According to GGA-PBEsol, a sheet of In4Ga2Se5S (-1.5% biaxial strain in its plane) (remark: doubtful) has an electron affinity of 4.10 eV.
At the LDA level, a 2D slab of MoSTe (remark: doubtful) shows an electron affinity of 3.52 eV.